Simulation summary

LAK on r²SCAN geometries predicts that a Ga atom (neighbours O at 1.84, 1.84, 1.84 and 1.88 Å; nearest metal In at 2.94 Å; 4.23 Å from the defect) at an O vacancy holding one H (charge 0; as H on metal; the missing O was bonded to 2 In and 1 Ga; nearest metals Ga at 1.8 Å, In at 2.2 Å, In at 2.4 Å, Ga at 3.3 Å and Zn at 3.3 Å) in amorphous InGaZnO$_4$ with a low mass density of 4.75 g cm⁻³ (remark: a learned potential made the glass; it may ionize in a larger cell; this form is never the stable one in HSE06) has a s-orbital spin population in the atom's PAW sphere of 0.011 electrons, an atomic p spin population (PAW sphere) of 0.008 electrons and a spin-up minus spin-down d occupation in the atom's PAW sphere of 0.001 electrons.